When yttrium iridium silicide (YIrSi) (space group Pnma, no. 62) is calculated with r2SCAN meta-GGA, the main component Vzz of the EFG tensor at Y is -2.92 ×10²¹ V/m², the EFG asymmetry parameter η at the Y site is 0.66, the main component Vzz of the EFG tensor at Si is 1.86 ×10²¹ V/m² and the EFG asymmetry parameter η at the Si site is 0.12.